{"formula": "I4/mmm In(110) on P63/mmc Zn(0001)", "xc": "r2SCAN+rVV10", "work of separation [J/m²]": 0.920, "shortest distance across [Å]": 2.94, "contact potential [eV]": -0.134}
{"formula": "Cmcm CaTi2O4(001) on Pm-3m RuAl(100)", "xc": "r2SCAN+rVV10", "work of separation [J/m²]": 3.28, "shortest distance across [Å]": 2.00, "contact potential [eV]": -1.57}
{"formula": "Ag3PS4(010) covered by Pt(111)", "xc": "r2SCAN+rVV10", "remark": "this method failed a lab check: work of separation", "work of separation [J/m²]": 1.67}
{"formula": "Ag2BaSnSe4(001) covered by Mg(10-10), fit 4", "xc": "r2SCAN+rVV10", "remark": "this method failed a lab check: work of separation", "work of separation [J/m²]": 1.24}
{"formula": "Fm-3m PbS(111) on R3m MoS2(0001)", "xc": "r2SCAN+rVV10", "work of separation [J/m²]": 0.259, "shortest distance across [Å]": 3.27, "interface dipole [eV]": -0.591}
{"formula": "P63/mmc Mg(10-10) on Pnma IrSi(010), fit 2", "xc": "r2SCAN+rVV10", "work of separation [J/m²]": 3.00, "shortest distance across [Å]": 2.54, "contact potential [eV]": -1.33}
{"formula": "InP(111)B covered by Bi2Te2S(0001)", "xc": "r2SCAN+rVV10", "work of separation [J/m²]": 0.294, "shortest distance across [Å]": 3.60, "interface dipole [eV]": -0.429}
{"formula": "Nb5N6(0001) covered by TiW(111) [bcc (111)]", "xc": "r2SCAN+rVV10", "work of separation [J/m²]": 4.81, "shortest distance across [Å]": 2.03, "contact potential [eV]": -0.170}
{"formula": "LaYO3(110) covered by Ti5Al2C3(0001)", "xc": "r2SCAN+rVV10", "remark": "this method failed a lab check: work of separation", "work of separation [J/m²]": 2.26}
{"formula": "ThS2(100) covered by TiN(100)", "xc": "r2SCAN+rVV10", "remark": "this method failed a lab check: work of separation", "work of separation [J/m²]": 0.892}
{"formula": "R-3m SnSb2Te4(0001) on R-3m KTbS2(10-11)", "xc": "r2SCAN+rVV10", "work of separation [J/m²]": 0.227, "shortest distance across [Å]": 3.23, "interface dipole [eV]": 0.747}
{"formula": "Ca3VN3(100) covered by SrO(100)", "xc": "r2SCAN+rVV10", "work of separation [J/m²]": 1.02, "shortest distance across [Å]": 2.31, "interface dipole [eV]": -0.338}
{"formula": "Ag2SiS3(001) covered by Tl2PtCl6(100)", "xc": "r2SCAN+rVV10", "work of separation [J/m²]": 0.419, "shortest distance across [Å]": 2.74, "interface dipole [eV]": -0.500}
{"formula": "Pnma La2TiO5(001) on P-6m2 InSe(0001)", "xc": "r2SCAN+rVV10", "work of separation [J/m²]": 0.212, "shortest distance across [Å]": 3.28, "interface dipole [eV]": -0.601}
{"formula": "I41/amd Sn(101) on I4/mmm HfH2(101), fit 2", "xc": "r2SCAN+rVV10", "work of separation [J/m²]": 1.91, "shortest distance across [Å]": 2.77, "contact potential [eV]": 0.456}
{"formula": "Sb2Se3(101) covered by RbSmSe2(10-11)", "xc": "r2SCAN+rVV10", "work of separation [J/m²]": 0.430, "shortest distance across [Å]": 2.58, "interface dipole [eV]": -1.52}
{"formula": "R32 Ni3Se2(10-11) on C2/m TaAs2(20-1)", "xc": "r2SCAN+rVV10", "work of separation [J/m²]": 1.21, "shortest distance across [Å]": 2.32, "contact potential [eV]": -0.520}
{"formula": "Cmcm InVO4(010) on R-3m NaLuS2(0001)", "xc": "r2SCAN+rVV10", "work of separation [J/m²]": 0.462, "shortest distance across [Å]": 2.33, "interface dipole [eV]": 3.29}
{"formula": "AlAs(110) covered by SrO(100), fit 2", "xc": "r2SCAN+rVV10", "work of separation [J/m²]": 0.705, "shortest distance across [Å]": 1.76, "interface dipole [eV]": -2.23}
{"formula": "Pm-3m YMg(110) on F-43m ScPdSb(110)", "xc": "r2SCAN+rVV10", "remark": "this method failed a lab check: work of separation", "work of separation [J/m²]": 2.14}
{"formula": "P63mc GaN(0001)A on R3m MoS2(0001)", "xc": "r2SCAN+rVV10", "work of separation [J/m²]": 0.630, "shortest distance across [Å]": 1.59, "interface dipole [eV]": -0.158}
{"formula": "YAg(111) covered by InTe(100), fit 3", "xc": "r2SCAN+rVV10", "work of separation [J/m²]": 2.25, "shortest distance across [Å]": 2.98, "contact potential [eV]": 1.77}
{"formula": "P63mc BeO(10-10) on Pa-3 RuTe2(111), fit 2", "xc": "r2SCAN+rVV10", "work of separation [J/m²]": 0.440, "shortest distance across [Å]": 2.60, "interface dipole [eV]": -0.0359}
{"formula": "Pnma LaCrO3(001) on Fd-3m Si(110)", "xc": "r2SCAN+rVV10", "work of separation [J/m²]": 2.09, "shortest distance across [Å]": 1.72, "interface dipole [eV]": -1.38}